Simulation summary

RbK₃I₄ [Cmmm, orthorhombic]; HSE06 hybrid DFT; calculated band gap 4.8 eV